## alpha-quartz SiO2 [P3221], N on O's site next to P on Si's site, charge +1, spin 1/2, about C1 symmetry, nucleus: Si with 3 O at 1.60 Å and 1 N at 1.75 Å, 1.75 Å from the atom with the most spin
DD-PBE0 on HSE06 geometries results
remark: the isotropic part lacks core polarization
isotropic ²⁹Si hyperfine coupling a: 35.9 MHz
axial ²⁹Si hyperfine coupling b (A∥ = a + 2b): -0.24 MHz

## beta-silicon nitride, C_N–C_Si pair, charge +2, spin 1/2, on the N site with 3 Si at a mean 1.73 Å, about Cs symmetry, nucleus: Si with 4 N at 1.71 to 1.74 Å, 2.78 Å from the atom with the most spin, mean of 2 alike
PBEsol on HSE06 geometries results
remark: the isotropic part lacks core polarization
isotropic ²⁹Si hyperfine coupling a: -71.7 MHz
axial ²⁹Si hyperfine coupling b (A∥ = a + 2b): -5.07 MHz

## Si (silicon), Ge_Si–V_Si pair, charge +1, spin 1/2, about Cs symmetry, nucleus: Si with 4 Si at 2.35 to 2.36 Å, 3.84 Å from the atom with the most spin, mean of 2 alike
HSE results
remark: sensitive to the k-mesh; the isotropic part lacks core polarization
isotropic ²⁹Si hyperfine coupling a: -27.0 MHz
axial ²⁹Si hyperfine coupling b (A∥ = a + 2b): -4.66 MHz

## 4H-SiC [P63mc], O on C's site next to a vacancy of C, 4H polytype, charge +1, spin 1/2, on the hexagonal site of C and the quasi-cubic site of C, about Cs symmetry, nucleus: Si with 2 C at 2.02 to 2.03 Å and 3 Si at 2.35 to 2.63 Å, 2.62 Å from the atom with the most spin
PBEsol on HSE06 geometries results
remark: the isotropic part lacks core polarization
isotropic ²⁹Si hyperfine coupling a: 39.4 MHz
axial ²⁹Si hyperfine coupling b (A∥ = a + 2b): -6.88 MHz

## zinc-blende Si₀.₅Ge₀.₅, B_Si–V_Si pair, an ordered alloy, charge 0, spin 1/2, about Cs symmetry, nucleus: Si with 4 Ge at 2.40 to 2.41 Å, 6.11 Å from the atom with the most spin, mean of 2 alike
PBEsol on HSE06 geometries results
remark: the isotropic part lacks core polarization
isotropic ²⁹Si hyperfine coupling a: -12.1 MHz
axial ²⁹Si hyperfine coupling b (A∥ = a + 2b): -2.16 MHz

## Si2N2O [Cmc21], vacancy of N next to a vacancy of Si, charge 0, spin 1/2, about C1 symmetry, nucleus: Si with 1 O at 1.63 Å and 3 N at 1.72 to 1.73 Å, 1.72 Å from the atom with the most spin, mean of 2 alike
PBEsol on HSE06 geometries results
remark: the isotropic part lacks core polarization
isotropic ²⁹Si hyperfine coupling a: 27.8 MHz
axial ²⁹Si hyperfine coupling b (A∥ = a + 2b): -0.77 MHz